Calculated properties

Q: What does transition-state theory on RPBE with r2SCAN+rVV10's prefactor give for an adsorbed Ru monomer at a type-B step (triangular microfacet) on Re(0001) (remark: the same calculation in r2SCAN+rVV10 missed its lab check on barriers; the prefactor is assumed, and may be tenfold off)?
A: The exchange rate per path for step descent at 25 °C is 2.0 s⁻¹, the exchange rate per path for step descent at 100 °C is 590 s⁻¹, the exchange rate per path for step descent at 250 °C is 390000 s⁻¹ and the exchange rate per path for step descent at 400 °C is 1.4e+07 s⁻¹.

Q: What does transition-state theory on RPBE give for a single Mg adatom at a close-packed step of Ni(100) (remark: the same calculation in r2SCAN+rVV10 missed its lab check on barriers; the prefactor is assumed, and may be tenfold off)?
A: The exchange rate per path for step descent at 25 °C is 0.0021 s⁻¹, the exchange rate per path for step descent at 100 °C is 2.5 s⁻¹, the exchange rate per path for step descent at 250 °C is 8100 s⁻¹ and the exchange rate per path for step descent at 400 °C is 710000 s⁻¹.

Task: estimate the transition-state theory on r2SCAN+rVV10 with PBEsol's prefactor result for a single Nb adatom at an A step (with a square microfacet) of Ru(0001) (remark: this method missed its lab check on barriers; the slab's magnetism may be an artefact; the prefactor is assumed, and may be tenfold off).
Answer: exchange rate per path for step descent at 25 °C 7.3e+07 s⁻¹, exchange rate per path for step descent at 100 °C 6e+08 s⁻¹, exchange rate per path for step descent at 250 °C 6.7e+09 s⁻¹ and exchange rate per path for step descent at 400 °C 2.6e+10 s⁻¹

Q: What does transition-state theory on RPBE with r2SCAN+rVV10's prefactor give for a single Mn adatom at a close-packed step of Au(100) (remark: the same calculation in r2SCAN+rVV10 missed its lab check on barriers; the prefactor is assumed, and may be tenfold off)?
A: The exchange rate per path for step descent at 25 °C is 5.6e+10 s⁻¹ and the exchange rate per path for step descent at 100 °C is 1.3e+11 s⁻¹.